Calculated properties

We ran r2SCAN on orthorhombic NiRh₂W [Pmmn, orthorhombic] and found that its first-neighbor distance r(Ni–Rh) is 2.61 Å and its first-neighbor distance r(W–Rh) is 2.61 Å.

We ran r2SCAN+rVV10 on monoclinic BaCs₂Pb₂Se₄ [C2/m, monoclinic] and found that its first-neighbor distance r(Pb–Se) is 2.72 Å, its first-neighbor distance r(Ba–Se) is 3.24 Å and its first-neighbor distance r(Cs–Se) is 3.63 Å.